HSE06 run on rhombohedral Zn2Cd2MgO5 (space group R3m, #160), -2% biaxial strain parallel to (10-10) finished: strain perpendicular to the (10-10) plane = 2.317 %
HSE06 run on rhombohedral CuLuO2 (space group R-3m, #166), +2% biaxial strain parallel to (10-10) finished: strain perpendicular to the (10-10) plane = -1.511 %
r2SCAN run on rhombohedral Al4C3, -1% biaxial strain parallel to (10-10) finished: strain perpendicular to the (10-10) plane = 0.516 %
r2SCAN run on rhombohedral GeSb2Se2Te2 (space group R-3m, #166), +2% biaxial strain parallel to (10-10) finished: strain perpendicular to the (10-10) plane = -1.593 %
r2SCAN run on palmierite-type V2Sr3O8, +3% biaxial strain parallel to (10-10) finished: strain perpendicular to the (10-10) plane = -2.783 %